Calculated properties

bare Cu(111), reaction Ru(tmm)(CO)3 → Ru(tmm)(CO)2* + CO* (Ru(tmm)(CO)3 = tricarbonyl(trimethylenemethane)ruthenium) at a full inhibitor layer of 1,3-dimethylimidazol-2-ylidene (bound by IMe → C5H7N2* + ½ H2; 3.4 per nm²), 1.48 nm² cell by r2SCAN+rVV10 (remark: an unconfirmed saddle) => d(Ru–C) of the reacting pair at the TS 2.96 Å, d(C–Cu) of the reacting pair at the TS 3.69 Å
clean TiN(100), reaction Ru(tmm)(CO)3 → Ru(tmm)(CO)2* + CO* (Ru(tmm)(CO)3 = tricarbonyl(trimethylenemethane)ruthenium) at a full inhibitor layer of ethanol (bound by EtOH → C2H5O* + ½ H2; 6.7 per nm²), 1.78 nm² of surface per supercell by r2SCAN+rVV10 => d(Ru–C) of the reacting pair at the TS 3.09 Å, d(C–Ti) of the reacting pair at the TS 4.22 Å
bare ruthenium(0001), reaction Ru(tmm)(CO)3 → Ru(tmm)(CO)2* + CO* (Ru(tmm)(CO)3 = tricarbonyl(trimethylenemethane)ruthenium) at a full inhibitor layer of N,N-dimethylaniline (bound by PhNMe2 → C8H10N* + ½ H2; 1.9 per nm²), 1.57 nm² of surface per supercell by r2SCAN+rVV10 (remark: the inhibitors move aside, over an unknown barrier) => shorter of the two Ru-C distances involved in the reaction at the transition state 2.03 Å, transition-state Ru-C distance of the reacting pairs, longer of the two 2.67 Å